First-principles data

BaKO₆Ta₂ (Fm3̄m) by HSE06 → electronic DOS in a window of about ±0.2 eV centered on the Fermi energy 0.149 states/eV per atom, VRH shear modulus G 118.7 GPa, polycrystalline Young's modulus (Hill) 298.6 GPa, elastic constant C11 412.6 GPa, elastic constant C12 102.2 GPa, elastic constant C44 99.10 GPa
Mg₃Zr₂ (R3̄m), +2% biaxial strain in the (0001) plane by OFR2 → electronic DOS in a window of about ±0.2 eV centered on the Fermi energy 0.661 states/eV per atom, strain energy per atom 6.431 meV per atom, average in-plane stress (tensile positive) 2.435 GPa
ordered TiP₀.₂₅Sb₀.₇₅ (Cmmm) by PBEsol+SOC → electronic DOS in a window of about ±0.2 eV centered on the Fermi energy 0.586 states/eV per atom
Pt₅Ta (C2/m) by rVV10 → electronic DOS in a window of about ±0.2 eV centered on the Fermi energy 0.723 states/eV per atom
C₄Si₃V (Cm) by GGA-PBEsol → electronic DOS in a window of about ±0.2 eV centered on the Fermi energy 0.333 states/eV per atom, near-EF spin polarization 48.13 %, maximum spin magnetic moment on a single atom 0.612 μ_B
AgGa₃Rh₂ (P4/mmm) by SOGGA11 (remark: doubtful: it relaxed to a cell whose proportions differ from the given one's by over 8%) → electronic DOS in a window of about ±0.2 eV centered on the Fermi energy 0.405 states/eV per atom
Al₇Co (P2/m), on the lattice of AgAl7 by r²SCAN → electronic DOS in a window of about ±0.2 eV centered on the Fermi energy 0.486 states/eV per atom
AlCSc₃ (P6₃/mmc), on the lattice of Sc3AlO by MS-PBEl → electronic DOS in a window of about ±0.2 eV centered on the Fermi energy 0.331 states/eV per atom
Si3Se4 (C2/m) by GGA-PBEsol → electronic DOS in a window of about ±0.2 eV centered on the Fermi energy 0.280 states/eV per atom
Ag₂MgSrZn₂ (P3̄m1) by OFR2 → electronic DOS in a window of about ±0.2 eV centered on the Fermi energy 0.410 states/eV per atom
B11 CuTi, -1.2% biaxial strain in the (100) plane by WC → electronic DOS in a window of about ±0.2 eV centered on the Fermi energy 0.615 states/eV per atom, average Fermi velocity 3.834 10⁵ m/s
Cu₃Pt (R3̄m) by GGA-PBEsol → electronic DOS in a window of about ±0.2 eV centered on the Fermi energy 0.341 states/eV per atom, average Fermi velocity 8.520 10⁵ m/s